r²SCAN predicts that Ti₂Rh₅B₅(0001) [P3m1, #156] (slab: large) has an energy of adsorption of H₂O (r²SCAN meta-GGA) of -0.51 eV.